At the PBEsol level, substitutional Fe on the Co site in CoNi2S4 in Fddd (on 1 of 4 sublattice sites) (remark: doubtful) shows a lattice constant a of 9.236 Å, a lattice constant b of 9.236 Å, a lattice constant c of 9.245 Å, a mean distance from the doped site to its 4 nearest neighbours of 2.079 Å and a change in volume per atom of -0.063 %. At the PBE+D3(BJ) level, HfPtS4 in P2/m shows a lattice constant a of 5.623 Å, a lattice constant b of 3.596 Å, a lattice constant c of 5.883 Å, a density of 7.011 g/cm³, a β of the conventional cell of 92.24 ° and a mean spacing of the layers of 5.619 Å.